| compound | symmetry | case | theory | nitrogen uptake in atoms per formula unit |
|---|---|---|---|---|
| Ba2PaBi3 | C2/m | element: N | the filling of voids (a learned potential's choice of filling) | 1 |
| Pd | - | element: N | the filling of voids (a learned potential's choice of filling) | 1 |